[SevenNet-l3i5 (machine-learned potential)] BiCsSTe (#160): volume = 36.7 Å³ per atom